Calculated properties

Calculations on B1 AgCl (-1% biaxial strain parallel to (111)) with GGA-PBE yield a unit cell dimension a of 5.597 Å, a ρ_calc of 5.433 g/cm³, an average nearest-neighbour interatomic distance of 2.798 Å, a d_min(Ag–first shell) of 2.798 Å, a maximum first-shell Ag–neighbour separation r_max of 2.798 Å and a (111) out-of-plane strain of 1.498 %. As measured, unstrained AgCl (Fm-3m) has a = 5.55 Å (298 K). As measured, unstrained AgCl (cerargyrite, Fm-3m) has a density of 5.56 g/cm³ (given as specific gravity).
With PW91, we obtain for a two-dimensional structure of ZrSeTe an E_form of -1.0 eV per atom.
Calculations on CdGeN2 (space group P3m1) with MACE-MPA-0 (machine-learned potential) yield a G_Hill of 39.13 GPa, a Young's modulus (Voigt–Reuss–Hill average) of 105.7 GPa, an elastic stiffness constant C11 of 148.7 GPa, an elastic stiffness constant C12 of 74.54 GPa, an elastic stiffness constant C13 of 94.88 GPa and an elastic stiffness constant C33 of 301.9 GPa.
Calculations on MnFe2Co3 (space group Cmmm) with r²SCAN (remark: doubtful: it includes the strain energy of another functional's geometry) yield an E_form of -0.2 eV per atom.
With PW91, we obtain for K4BiNbCl12 (space group R-3m) a computed minimum direct band gap of 0.704 eV.
Calculations on GdLaAg4Sn4 (space group P4mm) (-1% biaxial strain in the (110) plane) with GGA-PBEsol yield a maximum local spin moment of 6.750 Bohr magnetons, a strain energy Es of 1.914 meV atom⁻¹ and a half-trace of the in-plane stress tensor (compression negative) of -1.209 GPa.
Calculations on ScGa3O6 (space group Cm) (under biaxial strain of +3% in the (001) plane, other dimensions fixed) with mBJ yield a CBM effective mass of 0.40 m₀.
With SevenNet-l3i5 (machine-learned potential), we obtain for Nb2S5 (space group I4/mmm) a bulk modulus B0 of 53 GPa.
Calculations on Pb2ZrSnO6 (space group P4mm) with PBE0@PBE yield a computed minimum direct band gap of 4.401 eV.
With GGA-PBEsol, we obtain for a two-dimensional structure of ReSSe an average nearest-neighbour interatomic distance of 2.431 Å, a thickness between the outermost atoms of 3.442 Å, a unit cell dimension a of 3.066 Å and a mean Re-site bond distance (CN = 6) of 2.472 Å.
Calculations on orthorhombic Cu2GeSe3 (space group Imm2) (-0.5% biaxial strain parallel to (001)) with r²SCAN yield a unit cell dimension a of 3.966 Å, a b lattice parameter of 11.67 Å, a unit cell dimension c of 5.574 Å, a ρ_calc of 5.621 g/cm³, an average nearest-neighbour interatomic distance of 2.383 Å and a d_min(Se–first shell) of 2.372 Å. When Cu2GeSe3 (Imm2) is measured, a = 5.589, c = 5.485 Å (298 K, on the paper's own axes). When unstrained Cu2GeSe3 (Imm2) is measured, the density is 5.57 g/cm³.
Calculations on TiSiO4 (space group P-3m1) with GGA-PBEsol yield a CBM effective mass of 1.24 m₀.
Calculations on In2MnFeO6 (space group P-6m2) ([0001], [1-100] shear strain component = +1.12%) with GGA-PBE (remark: doubtful) yield a near-Fermi-level density of states (DOS, window half-width ≈ 0.2 eV) of 0.129 states/eV per atom and a spin polarization around the Fermi energy of -21.19 %.
With optB88-vdW, we obtain for TiMo3Se3Te5 (space group P3m1) a near-Fermi-level density of states (DOS, window half-width ≈ 0.4 eV) of 0.299 states/eV per atom.
Calculations on CuMnSb (space group I-4m2) (-2% uniaxial strain along [110]) with PET-OMat-S (machine-learned potential) yield a volume per atom of 19 Å^3/atom.
With PBE+D3(BJ), we obtain for Ga2SeS (space group P3m1) (+3% strain along the [1-100] axis, no transverse cell relaxation) a CBM effective mass of 0.16 m₀.
Calculations on Ba2SrTi3O9 (space group Pm) (under biaxial strain of +2.4% in the (001) plane, other dimensions fixed) with r²SCAN yield an average nearest-neighbour interatomic distance of 2.072 Å, a d_min(Ba–first shell) of 2.793 Å and a maximum first-shell Ba–neighbour separation r_max of 2.988 Å.
Calculations on NaCuRe2O8 (space group I-4) with SevenNet-l3i5 (machine-learned potential) yield a minimum optical phonon frequency ω_min at the Γ point (imaginary modes negative) of 28.95 cm^-1.
With r2SCAN+rVV10, we obtain for AlB2N3 (space group Cmcm) a volume per atom of 9 Å^3/atom.
With DFT-LDA, we obtain for ZnMn2O4 (space group Imma) (+1% biaxial strain in the (001) plane, other dimensions held) a maximum local spin moment of 4.511 Bohr magnetons.
Calculations on corundum-type Ti2O3 (space group R-3c) with LDA (VWN) (remark: doubtful) yield a near-Fermi-level density of states (DOS, window half-width ≈ 0.2 eV) of 0.412 states/eV per atom.
With GGA-PBE, we obtain for AgIn (space group P3m1) a volume per atom of 22 Å^3/atom.
With GGA-PBEsol, we obtain for CePdGa6 (space group P4/mmm) (-3% biaxial strain in the (100) plane) (remark: doubtful: the average over energy may be far from the value at the Fermi level itself, and can even change the other way) a near-Fermi-level density of states (DOS, window half-width ≈ 0.2 eV) of 0.780 states/eV per atom.
Calculations on Co4SiGe (space group P-6m2) with GGA-PBE yield an E_form of -0.2 eV per atom.
Calculations on Li4Cl3Br (space group Cmmm) with revPBE yield a minimum optical phonon frequency ω_min at the Γ point (imaginary modes negative) of 73.77 cm^-1.
With GGA-PBE, we obtain for Al4P3Sb (space group Cm) (at the lattice parameters of Ga4P3Sb) a computed minimum direct band gap of 0.856 eV.
With GGA-PBEsol, we obtain for TiSi3O8 (space group P3m1) (+4.5% biaxial strain parallel to (10-10)) (remark: doubtful) a CBM effective mass of 5.56 m₀.
With PET-MAD-S 1.6 (machine-learned potential), we obtain for In2AlAs2Sb (space group P3m1) an E_form of -0.3 eV per atom.
Calculations on PbAl2ZrO6 (space group R32) with DFT-LDA yield a computed minimum direct band gap of 2.689 eV.
With GGA-PBE, we obtain for PrFe4As2 (space group P42/mnm) an E_form of -0.4 eV per atom.
Calculations on RuAl2 (space group P-3m1) with rVV10 (remark: doubtful: differences from other cells or methods may come from unequal k-meshes, smearings or other settings; without LO-TO splitting) yield a highest optical phonon frequency at Γ of 343 cm^-1.
Calculations on CoCu3 (space group Cmmm) ([100] axis strained uniaxially by +3%) with GGA-PBEsol yield a magnetic moment per atom of 0.3 μB per atom.